SevenNet-l3i5 (machine-learned potential) gives orthorhombic AlInPAs [Pmm2, #25] (-4.5% biaxial strain in the (001) plane) a strain energy per atom of 30.84 meV per atom and an average in-plane stress (σxx + σyy)/2 (tensile > 0) of -4.472 GPa.

vdW-DF-C09 predicts that hexagonal TaWO₄ [P-6m2, #187] has a heat of formation of -2.35 eV atom⁻¹.